DFT results

According to vdW-DF-C09, Cu$_{3}$AsSe$_{4}$ in P-43m (-2% uniaxial strain along [001]) has a V/N of 21.6 Å³ per atom.
According to GGA-PBEsol, Pb2CN2Cl2 in C2/m has a V/N of 20.8 Å³ per atom.